Simulation summary

HSE06 hybrid DFT run on Au2YMg in P63/mmc, no. 194 finished: bulk modulus K = 89 GPa
DFT (PBEsol) run on LiFe3C in Pm-3m finished: bulk modulus K = 195 GPa
DFT-LDA run on KBaBi in F-43m finished: bulk modulus K = 21 GPa
PET-MAD-S 1.6 (machine-learned potential) run on PbPt10Ge in Pmmm, no. 47, lattice parameters set to Pt10SnPb values finished: bulk modulus K = 176 GPa
DFT (PBEsol) run on Cr4AgHgSe8 in F-43m finished: bulk modulus K = 77 GPa
HSE06 hybrid DFT run on L12 Pt3Hf in Pm-3m, no. 221 finished: bulk modulus K = 251 GPa
MACE-MPA-0 (machine-learned potential) run on Zn7CdTe8 in P3m1, no. 156 finished: bulk modulus K = 45 GPa
PET-OMAD-S (machine-learned potential) run on TiMgCl6 in P-3, no. 147 finished: bulk modulus K = 8 GPa
HSE06 hybrid DFT run on AlCr2LuO6 in R3, no. 146 finished: bulk modulus K = 216 GPa
PET-OMat-S (machine-learned potential) run on ZrCdN2 in I41/amd, no. 141 finished: bulk modulus K = 169 GPa
r2SCAN meta-GGA run on PdCu2Al in P4/mmm finished: bulk modulus K = 161 GPa
r²SCAN+D3(BJ) run on TiS2 in P42/nmc finished: bulk modulus K = 24 GPa [measured: TiS2 (P-3m1): bulk modulus = 45.9 GPa]